Compound  Case  Theory  Remark  Hydrogen–hydrogen bond length in the adsorbate [Å]
H2 on the Al/Co-terminated (110) surface of CoAl at an initial I coverage of 3.3 atoms nm⁻²  lateral cell area: 0.91 nm²  rev-vdW-DF2  an adsorbed state may be short-lived; only a state on top of the layer, and a chemisorbed one may have been missed; it may split as it lands  0.75